Crystal	Space group	System	Theory	Remark	Result
vanadium nitride VN	P$\bar{6}$m2	sodium atom occupying a vanadium lattice site	PBEsol on r²SCAN geometries	not checked against measurements; a structure wasn't relaxed in its final electronic state	Na impurity formation energy, referenced to bulk Na and bulk V 5.66 eV
cubic Y$_{2}$O$_{3}$	Ia$\bar{3}$	oxygen–aluminum defect pair (O$_{i}$–Al$_{Y}$), charge +2, on the Y site with 6 O at 2.25 to 2.33 Å, atom: Al with 5 O at 1.83 to 1.95 Å, part of the defect	PBEsol ΔSCF on r²SCAN geometries	such values missed their lab check, which had only other elements	ΔE$_{B}$(Al 2p) relative to Al_Y (q = 0) 0.80 eV
magnesium oxide MgO	Fm$\bar{3}$m	bromine atom occupying an oxygen lattice site, charge +1	HSE06 (partly with r²SCAN force constants) + T-matrix	not checked against measurements; the defect's scattering is probably a little low; a charged defect's resonance can depend on the cell's size	first (lowest) phonon-scattering resonance frequency, from phase shifts, whether sharp or broad 5.1 THz
H interstitial near the Si$_{3}$N$_{4}$–Si(111) interface	-	3.1 Å into the amorphous Si3N4 from interface 2, bonded to 2 Si at charge +1, bonded to 1 Si at charge -1	HSE06 hybrid DFT	one site in one model; includes a wider rearrangement of the stack; the H stays a proton, with its electrons on the stack's own atoms; not converged with the cell's size; its depth differs with its charge; this method missed its lab check	effective correlation energy U for defect charge q = 0 -0.78 eV
amorphous In-Ga-O with In:Ga = 1:2	-	Ga atom (bonded to 5 O; to 4 O without the defect; 2.51 Å from the defect) at interstitial H (charge -1; as a hydroxyl; nearest metals Ga at 2.5 Å, Ga at 2.5 Å, Ga at 2.5 Å, Ga at 2.6 Å and In at 2.8 Å)	r2SCAN meta-GGA	not checked against measurements; a learned potential made the glass; metals trap two of the electrons, and in HSE06 such forms are almost never as stable as charge +1; includes a lasting rearrangement of the glass; without the cell's charged background, about 0.2 eV higher per unit of positive charge; with the core hole its sign may differ	initial-state contribution to the Ga 1s binding energy shift from the average over Ga atoms in the defect-free film -0.09 eV; initial-state ΔBE(Ga 1s) vs. the same atom without the defect -0.23 eV
PbZr$_{0.5}$Ti$_{0.5}$O$_{3}$(001) thin-film capacitor (polar tetragonal P4mm phase) with TiN(001) electrodes at zero bias (short circuit)	-	17 cation planes thick, ending in (Zr,Ti)O2, ordered alloy, rock-salt TiN strained to fit the film, abrupt single-domain model	LDA on r²SCAN+rVV10 geometries	the same calculation in r2SCAN+rVV10 missed its lab check; the electrode is strained by up to 5.5%; carriers spilled into the film in r2SCAN+rVV10, so barriers and fields reflect a pinned band edge, not the interface; includes any change in the interface's bonding	Δφ$_{Bn}$ on switching P from pointing toward the electrode to pointing away from it 0.52 eV
the reactant complex of the gas-phase abstraction HfI4 + GeH3 → HfI3 + GeH3I	-	doublet	PBE0-D3(BJ)//ωB97X-D3(BJ)	not checked against measurements; strong spin-orbit coupling is left out	enthalpy minus the summed enthalpies of the isolated reactants, all at 298 K -39.7 kJ/mol
amorphous In-Ga-O with In:Ga = 2:1	-	In atom (bonded to 6 O at 2.09 to 2.34 Å), defect-free, quenched sample 5	LAK on r²SCAN geometries	such values missed their lab check, which had only other elements; a learned potential made the glass; the sign means little, as η is near 1	¹¹⁵In NQCC (C_Q) 173 MHz
indium gallium zinc oxide InGaZnO$_{4}$	P2/m	fluorine–hafnium defect pair (F$_{i}$–Hf$_{In}$), with its cations ordered, on the In site with 6 O neighbours at a mean 2.19 Å, net spin 1 μB at charge +1 and 0 μB at charge 0, in a metastable form at charge 0	HISS + one-dimensional multiphonon theory with HSE06 coupling	from an extrapolated curve; other routes probably dominate; such values missed their lab check badly, and real capture can be far faster	σ$_{p}$(T = 300 K) for direct multiphonon capture of a hole at a defect of charge 0 2.3e-17 cm²
(0001) face of β-Si$_{3}$N$_{4}$ carrying 6.0 NH$_{2}$ and 6.0 NH groups per nm², with 2.7 HCl per nm² added	-	one impact of a neutral 25 eV Ar atom, incident along the normal, aimed at a point 0.1 Å from the highest Si atom, on a line that passes 1.66 Å from H 4.3 Å above the top and 1.73 Å from N 3.3 Å above the top, slab at 0 K, depths below the host's highest atom, negative above it	r²SCAN molecular dynamics	one trajectory, not a mean	projectile depth after 335.2 fs -2.83 Å
gaseous WH(CH3C(O)O)Cp2	-	-	ωB97X-D3(BJ)	-	electric dipole moment 3.09 D
splitting of chemisorbed SiCl$_{2}$OH into adsorbed SiClOH and a chlorine adatom on Si-terminated Mo$_{5}$Si$_{3}$(110)	-	-	RPBE//rev-vdW-DF2	not checked against measurements	reaction energy at infinite separation of the adsorbed species -0.49 eV
near-interface Si dangling bond with three Si back-bonds at SiO$_{2}$/Si(001) in model 3	-	0.8 Å into the Si from interface 2, total charge 0, reaction: Si• + HF → Si-F + H	LC-ωPBE	one path at one site in one model; the released atom ends up bonded, not free; not checked against measurements	forward barrier height 1.30 eV
beta-Ga2O3	C2/m	Fe on Ga's site next to interstitial Li, charge +1, spin 5/2, on the Ga site with 6 O at a mean 2.00 Å, about C1 symmetry, nucleus: Ga with 4 O at 1.83 to 1.86 Å, 3.3 Å from the atom with the most spin	r²SCAN on HSE06 geometries	-	nuclear quadrupole coupling constant (NQCC) of gallium-69 12.9 MHz; spin density integrated over the atom's Voronoi cell 0.007 electrons
p(2×2) asymmetric-dimer reconstruction of clean Ge(100)	-	N atom (in C6H18N3Ti; bonded to 2 C and Ti; one of 2 alike) of the adsorbed product of the step Ti(NMe2)4 → Ti(NMe2)3* + NMe2*, coverage 0.78 per nm²	r²SCAN ΔSCF on r²SCAN+rVV10 geometries	its lab check passed, but had no case like this; the product may have lower forms	N 1s binding energy (referenced to the vacuum level of the adsorbate-free surface, calibrated to one measured line) 403.16 eV
P substitutional at the Cl site of freestanding single-layer BiOCl	-	-	r²SCAN+rVV10 + spin-orbit coupling	such values missed their lab check	trap level E$_{t}$ − E$_{v}$ (2+/2-) 2.00 eV; trap depth E$_{c}$ − E$_{t}$ (2+/2-) 0.84 eV; (+2/-2) charge transition level relative to the vacuum level -5.73 eV
unsupported (110) slab of rutile TiO$_{2}$ (space group P42/mnm) containing 6 cation layers	-	2×1 cell, bare, doped with 2 Nd for Ti and 1 O vacancy per 38 Å² cell, dopants in the outermost cation layer	one-shot HSE06 on r²SCAN+rVV10 orbitals and geometries	the same calculation in r2SCAN+rVV10 missed its lab check	dopant segregation energy referenced to the mid-film site, negative when segregation is favored -0.167 eV per Nd
rutile GeO$_{2}$	P4$_{2}$/mnm	molybdenum atom occupying a germanium lattice site, net spin 0 μB at charge +2 and 1 μB at charge +1	r2SCAN meta-GGA	such values missed their lab check	0 K emission peak width (FWHM) for capture of a CBM electron by the +2 charge state 0.55 eV
a-InGaZnO (In:Ga:Zn = 1:3:2)	-	Ga atom (bonded to 4 O; 3.49 Å from the defect) at interstitial H (charge -1; as H on metal; nearest metals Ga at 1.8 Å, Zn at 1.8 Å, Zn at 2.8 Å, In at 2.9 Å and Ga at 3.1 Å)	LAK on r²SCAN geometries	such values missed their lab check; a learned potential made the glass; usually not the lowest form at this charge	⁷¹Ga C_Q -14.9 MHz
neutral complex [Ba(C$_{5}$H$_{7}$O$_{2}$)(OH)(H$_{2}$O)$_{7}$] in water	-	distorted bicapped square antiprismatic, singlet, ligand bound by 2 carbonyl O; ligand, in any protonation state: acetylacetonate	ωB97M-V/SMD//B3LYP-D4 with no outer waters	-	lowest Wiberg bond order from Ba to the ligand's carbonyl O 0.03; highest Wiberg bond order from Ba to the ligand's carbonyl O 0.06; lowest Ba–OH2 Wiberg bond index 0.03; highest WBI among the Ba–H2O bonds 0.04
transition state of the gas-phase ligand exchange Ti(N(CH3)2)4 + SiH2Cl2 → TiH(N(CH3)2)3 + SiHCl2N(CH3)2	-	singlet path, step 1 of 2	ωB97X-D3(BJ)	-	magnitude of ν$_{imag}$ 55 cm⁻¹; length of the extra titanium-silicon bond connecting the two reaction partners 2.90 Å; Ti-Si MBO (additional reactant–reactant bond) 0.14; Hirshfeld charge of the first reactant fragment 0.27 e
aqueous [WOCl$_{2}$(OH)(H$_{2}$O)$_{2}$]/[WCl$_{2}$(OH)$_{3}$(H$_{2}$O)]⁻ redox couple	-	-	r²SCAN-D4/SMD//B3LYP-D4 with 12 explicit outer waters	the method's mean absolute error on like measurements is 0.30 V	E⁰ vs. standard hydrogen electrode -0.96 V
adsorbate-free In$_{2}$O$_{3}$(111) in the bixbyite structure	-	surface In atom (bonded to 5 O, and to F of the adsorbate; 0.9 Å below the adsorbate-free surface's top heavy atom) beside reacted WF6 (split into F5W (on In and O) and F (on In)), coverage 0.56 per nm²	PBEsol ΔSCF on r²SCAN+rVV10 geometries	its lab check passed, but had no case like this; other products may be lower	E$_{B}$(In 3d5/2) − E$_{B}$(substrate In 3d5/2) -0.07 eV
HfZrO4	Pc	C on O's site next to Y on Zr's site, polar orthorhombic phase, Hf and Zr in alternate (001) planes, charge +1, at a 3-fold site of O, C1 symmetry	HSE06 at r²SCAN's lattice	-	average C–O bond length over 2 bonds to the defect C 1.477 Å